When HgSbS2 in #166 is calculated with DFT-PBEsol, the D(E) averaged from about 0.2 eV below to about 0.2 eV above E_F is 0.510 states/eV per atom and the average band velocity magnitude at E_F is 6.210 10⁵ m/s. We ran DFT-r2SCAN on WTi2VSi4 in #25 (biaxial ε_∥ = -2.25%, (001) plane) and found that its D(E) averaged from about 0.2 eV below to about 0.2 eV above E_F is 0.539 states/eV per atom. We ran DFT-r2SCAN on HfZrTi2NbN5 in #44 (uniaxial [010] strain of +2%, laterally clamped) and found that its D(E) averaged from about 0.2 eV below to about 0.2 eV above E_F is 0.408 states/eV per atom, its strain energy E_s is 7.296 meV per atom and its uniaxial stress σ (positive in tension) is 10.98 GPa. When Mo2Ag2Cu in #107 is calculated with DFT-r2SCAN, the D(E) averaged from about 0.2 eV below to about 0.2 eV above E_F is 0.706 states/eV per atom.